B2 CsCl / r2SCAN+rVV10 / elastic shear modulus: 13 GPa / Young's modulus of elasticity: 32 GPa; vs experiment: shear modulus 10 GPa, Young's modulus 25 GPa (cubic, 293 K, polycrystal average from single-crystal data)